DFT results

Task: estimate the PBEsol result for the ZnPt2RhSc4 (10-10) surface (No. 166) (5.3 Å film).
Answer: surface formation energy 1.6 J/m2

Task: estimate the GAM result for the GaNi2V (110) surface (No. 123) (3.7 Å film) (remark: doubtful: it includes the strain energy of another functional's geometry).
Answer: surface formation energy 2.2 J/m2

Q: What does PBEsol give for the (010) surface of Ga3Al3Sb2PAs3 (Cm) (6.1 Å film)?
A: The surface formation energy is 0.7 J/m2.

Task: estimate the PET-OMat-S (machine-learned potential) result for the CoCeGeH (101) surface (No. 129) (10.4 Å film).
Answer: surface formation energy 1.1 J/m2

Q: What does r2SCAN+SOC give for the AgRbS3 (001) surface (No. 15) (3.5 Å film) (remark: doubtful: it includes the strain energy of another functional's geometry)?
A: The surface formation energy is 0.2 J/m2.

Q: What does PBEsol give for the Ga2Au2Sb (0001) surface (No. 194) (19.2 Å film)?
A: The surface formation energy is 0.7 J/m2.

Q: What does TM give for the Hf2MgC (11-20) surface (No. 166) (6.5 Å film) (remark: doubtful: it includes the strain energy of another functional's geometry)?
A: The surface formation energy is 2.4 J/m2.

Q: What does HSE06 give for the Cu2Ni2Co (0001) surface (No. 164) (10.2 Å film) (remark: doubtful: it includes the strain energy of another functional's geometry)?
A: The surface formation energy is 0.9 J/m2.

Task: estimate the PBEsol result for the CdCu2SiSSe3 (010) surface (No. 8) (8.0 Å film).
Answer: surface formation energy 0.5 J/m2

Task: estimate the BEEF-vdW result for the Al4Ni2NbTa (010) surface (No. 8) (3.8 Å film) (remark: doubtful: it includes the strain energy of another functional's geometry).
Answer: surface formation energy 1.7 J/m2

Task: estimate the HSE06 result for the SnMg7 (100) surface (No. 139) (11.2 Å film) (remark: doubtful: it includes the strain energy of another functional's geometry).
Answer: surface formation energy 0.7 J/m2

Task: estimate the LDA result for the (110) surface of RhPtNiGa (F-43m) (8.4 Å film) (remark: doubtful: it includes the strain energy of another functional's geometry).
Answer: surface formation energy 2.0 J/m2

Q: What does SevenNet-l3i5 (machine-learned potential) give for the (101) surface of NbIr (P4/mmm) (6.9 Å film) (remark: doubtful: the cells may differ in a second way, such as a distortion that only some of them made, so their differences needn't come from the stated change)?
A: The surface formation energy is 1.7 J/m2.

Task: estimate the LDA result for the PdCoY4 (001) surface (No. 15) (10.2 Å film) (remark: doubtful: it includes the strain energy of another functional's geometry).
Answer: surface formation energy 1.4 J/m2

Q: What does r²SCAN give for the (11-20) surface of GaAl3N2P2 (P3m1) (8.7 Å film)?
A: The surface formation energy is 0.5 J/m2.

Q: What does HISS give for the SnTa4C2As (11-20) surface (No. 187) (6.5 Å film) (remark: doubtful: it includes the strain energy of another functional's geometry)?
A: The surface formation energy is 2.4 J/m2.

Task: estimate the HSE06 result for the C54 TiGe2 (110) surface (8.6 Å film) (remark: doubtful: it includes the strain energy of another functional's geometry).
Answer: surface formation energy 1.7 J/m2

Q: What does PET-OMat-S (machine-learned potential) give for the (001) surface of rock-salt YSb (Fm-3m) (12.2 Å film)?
A: The surface formation energy is 0.5 J/m2.

Q: What does PBEsol give for the PdTiP (001) surface (No. 62) (10.9 Å film)?
A: The surface formation energy is 1.9 J/m2.

Q: What does r²SCAN give for the PbCdCa (10-10) surface (No. 189) (13.3 Å film)?
A: The surface formation energy is 0.8 J/m2.

Task: estimate the PET-OMat-S (machine-learned potential) result for the Al4InAs3Sb2 (100) surface (No. 5) (4.7 Å film).
Answer: surface formation energy 1.0 J/m2

Q: What does r2SCAN+D3(BJ) give for the AlV4MgC2 (11-20) surface (No. 187) (4.4 Å film)?
A: The surface formation energy is 2.9 J/m2.

Task: estimate the r²SCAN result for the Zn2AuPd6 (010) surface (No. 69) (10.9 Å film).
Answer: surface formation energy 1.6 J/m2

Task: estimate the r²SCAN result for the IrCa6Sr2 (111) surface (No. 225) (19.5 Å film).
Answer: surface formation energy 0.4 J/m2